Computed values

IrSiS (P21/c) was studied in DFT-r2SCAN, where its conduction-band effective mass equals 0.99 m_e.
MnCu3Al4 (P4/mmm) was studied in DFT-r2SCAN, where its d ln μ/d ln V of the magnetic moment μ equals 1.09 and its bulk modulus equals 128 GPa.